Simulation summary

B2 CoGa (space group Pm-3m) was studied in HSE12, where its theoretical bandgap equals 0.00 eV.
Within DD-r2SCANH, ordered ZnAl1.5In0.5O4 (space group R-3m, no. 166) is found to have a theoretical bandgap of 6.07 eV.